compound, space group, functional, states at Fermi level with spin-orbit coupling [per eV per atom]
monoclinic Y₃PTe₂, #12, r2SCAN+rVV10, 0.42